PBEsol on HSE06 geometries predicts that interstitial nitrogen (N_i) in monoclinic ZrO2 in P21/c (charge 0, spin 1/2, about C1 symmetry, nucleus: Zr with 7 O at 2.05 to 2.35 Å and 1 N at 2.74 Å, 2.74 Å from the atom with the most spin) (remark: this charge is never the stable one; the isotropic part is numerically unsure by about 3 MHz; the isotropic part lacks core polarization) has a ⁹¹Zr isotropic hyperfine coupling constant of 3.02 MHz. HSE06 gives a defect pair of substitutional carbon on the oxygen site and a vacancy on the oxygen sublattice (C_O–V_O) in HfZrO4 in Pc (polar orthorhombic phase, Hf and Zr in alternate (001) planes, charge +1, spin 1/2, on the O site with 2 Hf and 2 Zr at a mean 2.19 Å and the O site with 2 Hf and 2 Zr at a mean 2.19 Å, about C1 symmetry, nucleus: Zr with 6 O at 2.06 to 2.28 Å and 1 C at 2.32 Å, 2.32 Å from the atom with the most spin) (remark: this charge is never the stable one; the isotropic part is numerically unsure by about 3 MHz; the isotropic part lacks core polarization) a ⁹¹Zr isotropic hyperfine coupling constant of -46.1 MHz.